Simulation summary

Formula, System, Method, Remark, Shortest edge of the pseudocubic cell [Å], Middle edge of the pseudocubic cell [Å], Longest edge of the pseudocubic cell [Å]
"(Al, W) co-doped monoclinic ZrO2 (P21/c) with 12.5% Al and 6.25% W on the cation sites", "stress-free, one quasi-random Zr26Al4W2O64 cell", PBEsol, not checked against measurements, 5.082, 5.114, 5.311
"antipolar HfO2, orthorhombic, SG 61 (Pbca)", "clamped to the polar phase's (011) plane at -1% biaxial strain, in its own lowest orientation", r2SCAN, not checked against measurements, 5.005, 5.056, 5.194
"O-deficient, Sr-doped monoclinic HfO2 (P21/c), 6.25% of cation sites holding Sr and 3.12% of O sites empty for charge neutrality", "clamped to the polar phase's (001) plane at +2% biaxial strain, in its own lowest orientation, one quasi-random Hf30Sr2O62 cell", LDA, not checked against measurements, 5.081, 5.109, 5.311
monoclinic (P21/c) Hf0.5Zr0.5O2 with Gd on 6.25% of the cation sites and compensating vacancies on 1.56% of the O sites, "clamped to the polar phase's (111) plane at +2% biaxial strain, in its own lowest orientation, one quasi-random Hf15Zr15Gd2O63 cell", r2SCAN+rVV10, not checked against measurements, 4.991, 5.141, 5.330
monoclinic (P21/c) Hf0.5Zr0.5O2, "clamped to the polar phase's (101) plane at -3% biaxial strain, in its own lowest orientation, one quasi-random Hf16Zr16O64 cell", r2SCAN+rVV10, not checked against measurements; the monoclinic phase is strongly distorted, 4.889, 5.212, 5.471
t-phase Hf0.5Zr0.5O2 (P42/nmc) with 6.25% Pb (cation-site basis) and 3.12% compensating O vacancies (O-site basis), "stress-free, one quasi-random Hf15Zr15Pb2O62 cell", r2SCAN+rVV10, "not checked against measurements; the tetragonal cell is distorted, and is tetragonal only on average", 5.116, 5.125, 5.178
"antipolar orthorhombic (Pbca) Hf0.5Zr0.5O2 doped with 6.25 cat.% Al, charge-compensated by oxygen vacancies on 1.56% of the O sites", "clamped to the polar phase's (111) plane at -1% biaxial strain, in its own lowest orientation, one quasi-random Hf15Zr15Al2O63 cell", LDA, not checked against measurements, 4.932, 4.989, 5.149
tetragonal P42/nmc Hf0.5Zr0.5O2 with Si substituting 6.25% of the cations, "clamped to the polar phase's (001) plane at -1% biaxial strain, in its own lowest orientation, one quasi-random Hf15Zr15Si2O64 cell", r2SCAN+rVV10, "not checked against measurements; the tetragonal cell is distorted, and is tetragonal only on average", 4.973, 5.073, 5.241